Calculated properties

shorted metal-ferroelectric-metal structure of Pca2_1 Hf0.5Zr0.5O2(001) with W(110) as top and bottom electrodes, 8 cation planes, ordered alloy film, bcc W strained in-plane to the film, monodomain with abrupt interfaces, P from cubic fluorite, top electrode's first atomic layer swapped entirely for Nb, down-polarized (away from the top interface) by r²SCAN+rVV10 (remark: not checked against measurements) → top-interface electron barrier change from the unmodified interface -0.40 eV
shorted metal-ferroelectric-metal structure of Pca2_1 Hf0.5Zr0.5O2(111) with Ru(0001) as top and bottom electrodes, film 6 cation planes thick, ordered alloying, hcp Ru at the film's in-plane lattice constant, sharp monodomain, cubic fluorite reference for P, Al monolayer substituting the top electrode's film-side first plane, polarization pointing from the top interface toward the bottom by TASK on r²SCAN+rVV10 geometries (remark: not checked against measurements) → top-interface electron barrier change from the unmodified interface -0.66 eV
short-circuited TiN(111)/Hf0.5Zr0.5O2(001)/TiN(111) capacitor with a polar Pca2_1 film and Ti-terminated electrodes, 8 cation planes, ordered alloy model, TiN in the rock-salt structure strained to fit the film, abrupt interfaces with a single polar domain, P counted from cubic fluorite, top-interface first electrode plane with its metal swapped for Ta, polarized toward the top interface by PBEsol on r²SCAN+rVV10 geometries (remark: not checked against measurements; the reference film became distorted at an interface) → top-interface electron barrier change from the unmodified interface 0.79 eV
wurtzite Al0.67Sc0.33N(0001) film sandwiched between two Mo(110) electrodes under short-circuit boundary conditions, 8 cation planes thick, ordered alloy with zigzag chains of the rarer cation, bcc Mo strained to fit the film, abrupt single-domain model, with Ta in place of the metal of the electrode's first plane at its top interface, polarized toward the top interface by TASK on r²SCAN+rVV10 geometries (remark: not checked against measurements) → top-interface electron barrier change from the unmodified interface 0.06 eV
shorted thin-film capacitor of wurtzite-structured Al0.67Sc0.33N(0001) with Ti-terminated TiN(111) as top and bottom electrodes, N = 8 cation planes, zigzag-chain ordered alloy, rock-salt TiN electrodes strained to the film, abrupt, single domain, W monolayer in place of the first-plane electrode metal at the top interface, polarization pointing away from the bottom interface by r²SCAN+rVV10 (remark: not checked against measurements; the electrode is strained by up to 5.6%; an electrode reconstructed) → top-interface electron barrier change from the unmodified interface -0.33 eV